## Cu2PdSi [P4/mmm, #123]
PBEsol results
near-Fermi-level density of states (DOS, window half-width ≈ 0.2 eV): 0.401 states/eV per atom
ΔE relative to I4/mmm: 17.19 meV/atom

## AgLaN [P4/nmm, #129]
PBEsol results
near-Fermi-level density of states (DOS, window half-width ≈ 0.2 eV): 0.642 states/eV per atom

## Nb7V [P4/mmm, #123]
OFR2 results
near-Fermi-level density of states (DOS, window half-width ≈ 0.2 eV): 1.577 states/eV per atom

## BiO6Pb3 [R-3, #148]
BLYP results
near-Fermi-level density of states (DOS, window half-width ≈ 0.2 eV): 0.232 states/eV per atom

## CuPPt5 [P4/mmm, #123]
WC results
near-Fermi-level density of states (DOS, window half-width ≈ 0.2 eV): 0.777 states/eV per atom

## LuPdSn2 [P4/nmm, #129]
WC results
near-Fermi-level density of states (DOS, window half-width ≈ 0.2 eV): 0.509 states/eV per atom

## PdTaTe4 [Cm, #8], on the lattice of VPdTe4
optB88-vdW results
near-Fermi-level density of states (DOS, window half-width ≈ 0.2 eV): 0.526 states/eV per atom

## Au3BiCo2In2 [Pmm2, #25]
LDA results
near-Fermi-level density of states (DOS, window half-width ≈ 0.2 eV): 0.941 states/eV per atom
spin polarization near the Fermi level: -57.94 %
maximum spin magnetic moment on a single atom: 1.439 Bohr magnetons

## Ca5Ga4Sn [P4/mmm, #123]
r2SCAN+SOC results
near-Fermi-level density of states (DOS, window half-width ≈ 0.2 eV): 0.382 states/eV per atom

## Ga4V5 [I4/mmm, #139], on the lattice of V5Al4
r2SCAN results
near-Fermi-level density of states (DOS, window half-width ≈ 0.2 eV): 0.484 states/eV per atom

## AlNiRu2 [Fm-3m, #225], +1% biaxial strain in the (001) plane, other dimensions held
revTPSS results
near-Fermi-level density of states (DOS, window half-width ≈ 0.2 eV): 1.157 states/eV per atom
average vF: 2.667 10⁵ m/s

## Ag2CuInS4 [I-42m, #121], +1.6% biaxial strain in the (001) plane
r2SCAN-L results
remark: doubtful: the average over energy may be far from the value at the Fermi level itself, and can even change the other way
near-Fermi-level density of states (DOS, window half-width ≈ 0.2 eV): 0.749 states/eV per atom

## TaW6 [C2/m]
r2SCAN results
near-Fermi-level density of states (DOS, window half-width ≈ 0.2 eV): 0.340 states/eV per atom

## CGaTi3 [Pm-3m, #221]
LDA (VWN) results
near-Fermi-level density of states (DOS, window half-width ≈ 0.2 eV): 0.634 states/eV per atom

## MoNiV2 [P4/mmm, #123]
rSCAN results
near-Fermi-level density of states (DOS, window half-width ≈ 0.2 eV): 1.242 states/eV per atom
average vF: 2.415 10⁵ m/s

## AuInPd [I4mm, #107], -2.25% uniaxial strain along [001], other dimensions held
r2SCAN+rVV10 results
near-Fermi-level density of states (DOS, window half-width ≈ 0.2 eV): 0.331 states/eV per atom
average vF: 11.20 10⁵ m/s

## Co3CuPt2 [C2/m, #12], -2.25% biaxial strain in the (001) plane
r2SCAN results
near-Fermi-level density of states (DOS, window half-width ≈ 0.2 eV): 0.643 states/eV per atom
spin polarization near the Fermi level: -56.42 %
maximum spin magnetic moment on a single atom: 2.006 Bohr magnetons
strain energy Es: 13.92 meV/atom
avg. in-plane stress (+ = tension): -7.907 GPa

## Cr2PdTe6 [P-31m, #162]
r2SCAN+rVV10 results
near-Fermi-level density of states (DOS, window half-width ≈ 0.2 eV): 0.378 states/eV per atom
spin polarization near the Fermi level: 20.65 %
maximum spin magnetic moment on a single atom: 3.104 Bohr magnetons

## Al3Ni4 [I4/mmm, #139]
HLE17 results
near-Fermi-level density of states (DOS, window half-width ≈ 0.2 eV): 0.489 states/eV per atom

## AuNi3Sn3 [Cm, #8]
optPBE-vdW results
near-Fermi-level density of states (DOS, window half-width ≈ 0.2 eV): 0.480 states/eV per atom

## CGaTi2 MAX phase, -1.2% uniaxial strain along [0001]
MS2 results
near-Fermi-level density of states (DOS, window half-width ≈ 0.2 eV): 0.332 states/eV per atom

## CoPdZn6 [P4/mmm, #123], at 15 GPa
BEEF-vdW results
near-Fermi-level density of states (DOS, window half-width ≈ 0.2 eV): 0.475 states/eV per atom

## CoIr3Ga4 [Im-3m]
LDA results
near-Fermi-level density of states (DOS, window half-width ≈ 0.2 eV): 0.526 states/eV per atom
maximum spin magnetic moment on a single atom: 0.000 Bohr magnetons

## ReF6 [R-3], on the lattice of MnF6
r2SCAN+D3(BJ) results
near-Fermi-level density of states (DOS, window half-width ≈ 0.2 eV): 0.731 states/eV per atom
spin polarization near the Fermi level: 100 %
maximum spin magnetic moment on a single atom: 0.555 Bohr magnetons